DFT results

HSE run on BiF6NaTl2 [Fm-3m] finished: calculated band gap = 4.99 eV
r²SCAN+rVV10 run on RbNaZnTe2 [C2/m] finished: cell volume per atom = 36.5 Å3/atom
r²SCAN+rVV10 run on MgS [P6_3/mmc] finished: m_e* = 0.33 m0
r²SCAN run on Ca2HoO6Ta [P2_1/c] finished: cell volume per atom = 13.0 Å3/atom
r²SCAN run on AsCoLi [F-43m] finished: cell volume per atom = 15.6 Å3/atom
r²SCAN+rVV10 run on Au3CsSe2 [P-3m1] finished: net spin moment = 0.00 μB per atom
HSE run on Br5Cs3HNa [P6_3/m] finished: calculated band gap = 5.50 eV
Boltzmann transport at a constant relaxation time (r²SCAN's bands fitted to HSE06's, with spin-orbit coupling) run on AgTe2Y [P3m1], temperature: 600, bands: hse06, doping: 20 finished: S (n-type, 10²⁰ cm⁻³, 600 K, constant τ) = -294 uV/K, transport effective mass of electrons for n = 10²⁰ cm⁻³ at 600 K = 0.70 m0, n-type Fermi surface complexity factor N_v*K* at 10²⁰ cm⁻³ and 600 K = 5.8, doping-optimized n-type power factor at 600 K for a 10 fs scattering time = 58.2 μW/(cm K²), best-axis power factor S²σ at optimal electron doping at 600 K for a relaxation time of 10 fs = 86.1 μW/(cm K²), peak σS² along the most favorable axis relative to σS² along the least favorable axis at equal n-type doping (600 K) = 18.7
r²SCAN run on F4In2Mg [I4/mmm] finished: cell volume per atom = 16.5 Å3/atom
r²SCAN+rVV10 run on Nb2PTe2 [P63/mmc] finished: mass per unit volume = 6.98 g/cm^3, ΔE vs. competing phases = 78 meV/atom, crystal binding energy relative to isolated atoms = 5.12 eV/atom, total DOS at the Fermi energy = 0.60 per eV per atom
r²SCAN run on FeIr4 [I4/mmm] finished: E_form = -0.05 eV/atom
r²SCAN+rVV10 run on Ca2NTl9 [P-3m1] finished: E_form = -0.27 eV/atom